Computed values

We ran r²SCAN+U on AlTi(BO$_{3}$)$_{2}$ (R-3, No. 148) and found that its density ρ is 3.68 g/cc and its ΔE vs. competing phases is -1 meV/atom. We ran DFT (r2SCAN) on MgSnVO$_{3}$F$_{3}$ (P2$_{1}$, No. 4) and found that its modulus of elasticity in shear is 73 GPa and its E is 188 GPa. We ran DFT (r2SCAN) on Zn$_{2}$Ga$_{2}$O$_{5}$ (Imm2, No. 44) and found that its calculated band gap is 1.63 eV. We ran DFT (r2SCAN) on Ti6OsSi (Pm-3) and found that its largest local moment is 0.47 μB, its saturation magnetization is 0.37 T, its spin polarization ratio at the Fermi energy (absolute value) is 10 % and its energy of the lowest non-ferromagnetic order relative to the ferromagnetic state is 12 meV per magnetic atom. When ZnGaAl (P3m1, No. 156) is calculated with DFT (PBEsol), the density ρ is 5.64 g/cc and the Fermi-level density of states is 0.36 per eV per atom. We ran Boltzmann equation in PET-MAD, on a structure that the potential relaxed and DFT didn't on La$_{3}$YW$_{4}$B$_{16}$ (Pm, No. 6) (temperature: 300) and found that its direction-averaged lattice thermal conductivity at room temperature from the phonon BTE with a machine-learning interatomic potential is 30.46 W m-1 K-1, its MLIP-BTE lattice thermal conductivity κ$_{L}$ in the best-conducting direction at room temperature is 36.56 W m-1 K-1, its lattice thermal conductivity along the least conductive direction at room temperature (BTE, machine-learned potential) is 25.14 W m-1 K-1, its κ$_{L}$ anisotropy (max/min) at room temperature from the phonon BTE with an ML potential is 1.45, its isotopically pure mean κ$_{L}$ at room temperature (MLIP, BTE) is 31.34 W m-1 K-1 and its mean relative phonon linewidth at room temperature (BTE, machine-learning potential) is 0.47 %. When RaAu (Pnma, No. 62) is calculated with DFT (r2SCAN), the density ρ is 9.71 g/cc, the ΔE vs. competing phases is -27 meV/atom, the cohesive energy per atom is 3.15 eV/atom and the Fermi-level density of states is 0.51 per eV per atom. We ran r²SCAN+rVV10 on Ru$_{2}$ZrGe (Fm-3m, No. 225) and found that its net magnetization is 0.00 μB per atom. When Ba4Rh6O19 (I23) (wavelength: 633, thickness: 10) is calculated with DFT (r2SCAN), the ⟨σ$_{abs}$⟩/V over the 400–700 nm band for a small sphere in H₂O is 15.6 μm² per μm³, the ⟨σ$_{abs}$⟩/V over the 700–1350 nm band for a small sphere in H₂O is 16.8 μm² per μm³ and the avg. imaginary dielectric constant from band-to-band transitions (800–2500 nm) is 14.1. We ran LDA against the same mixture relaxed again on CaNbN2 (R-3m) (compare: mixture) and found that its formation energy with respect to competing phases (LDA) is -72 meV/atom. We ran AMSET without the carriers' screening of phonons (r²SCAN's bands fitted to HSE06's, with spin-orbit coupling) on CsGa$_{5}$Te$_{8}$ (I-4m2, No. 119) (temperature: 600, bands: hse06, carriers: holes, doping: 19) and found that its AMSET-calculated hole mobility μ$_{h}$ at 600 K is 6 cm2/V·s, its hole drift mobility along the second-best axis at T = 600 K from AMSET is 6 cm2/V·s, its polar optical phonon (POP) fraction of intrinsic hole scattering at 600 K is 93 %, its polar optical phonon scattering rate of holes in the pure crystal at 600 K is 209.3 per ps, its AMSET carrier mobility at a p-type doping level of 10¹⁹ cm⁻³ and T = 600 K is 6 cm2/V·s and its p-type conductivity at p = 10¹⁹ cm⁻³ and 600 K (AMSET) is 9 S/cm. We ran hybrid DFT (HSE06) on ScTa$_{3}$S$_{6}$ (R32, No. 155) and found that its calculated minimum direct band gap is 1.14 eV, its density ρ is 6.86 g/cc and its ΔE vs. competing phases is 26 meV/atom. When Nb$_{4}$MoGaAl$_{2}$ (Fmmm, No. 69) is calculated with DFT (r2SCAN), the density ρ is 7.36 g/cc, the ΔE vs. competing phases is 54 meV/atom, the cohesive energy per atom is 5.48 eV/atom and the Fermi-level density of states is 0.63 per eV per atom. We ran DFT (r2SCAN) on the (332) surface of Co3Ge4Si3 (Im-3m) (no spin) and found that its surface energy per unit area is 1.10 J/m². We ran Boltzmann equation in PET-MAD, on a structure that the potential relaxed and DFT didn't on ordered Hg$_{0.5}$Cd$_{0.5}$S (P-4m2, No. 115) (temperature: 300, grain: 50) and found that its direction-averaged lattice thermal conductivity at room temperature from the phonon BTE with a machine-learning interatomic potential is 0.89 W m-1 K-1, its MLIP-BTE lattice thermal conductivity κ$_{L}$ in the best-conducting direction at room temperature is 1.01 W m-1 K-1, its lattice thermal conductivity along the least conductive direction at room temperature (BTE, machine-learned potential) is 0.66 W m-1 K-1, its κ$_{L}$ anisotropy (max/min) at room temperature from the phonon BTE with an ML potential is 1.53, its isotopically pure mean κ$_{L}$ at room temperature (MLIP, BTE) is 0.90 W m-1 K-1 and its mean relative phonon linewidth at room temperature (BTE, machine-learning potential) is 7.31 %. When AgCuSiTe$_{3}$ (Cc, No. 9) is calculated with r²SCAN+rVV10, the formation energy per atom is -0.07 eV/atom. We ran r²SCAN+U on LaCr$_{3}$O$_{6}$ (Pnma, No. 62) (remark: the crystal is unstable) and found that its exothermicity of the reaction with ice is 0.74 eV per molecule. We ran DFT (r2SCAN) on BaPbSi (Pmn21) and found that its modulus of elasticity in shear is 14 GPa and its E is 37 GPa. When LiTiCoSi (F-43m, No. 216) is calculated with hybrid DFT (HSE06), the calculated band gap is 1.99 eV. When delafossite CuCoO$_{2}$ is calculated with DFT (r2SCAN), the formation energy per atom is -1.11 eV/atom. When NaCaI3 (Fddd) is calculated with DFT (r2SCAN), the density ρ is 3.70 g/cc, the ΔE vs. competing phases is 7 meV/atom and the cohesive energy per atom is 3.09 eV/atom. When ordered Ga$_{0.75}$Al$_{1.25}$O$_{3}$ (P1, No. 1) (temperature: 300) is calculated with DFT (r2SCAN), the c-axis κ$_{lat}$ at room temperature from first-principles Boltzmann transport (r²SCAN) is 21.37 W m-1 K-1. We ran DFT (r2SCAN) on ScNbN$_{2}$ (P6$_{3}$/mmc, No. 194) and found that its volume per atom is 10.8 Å3/atom. When GaSbS$_{4}$ (I-4, No. 82) is calculated with r²SCAN+rVV10, the volume per atom is 25.1 Å3/atom.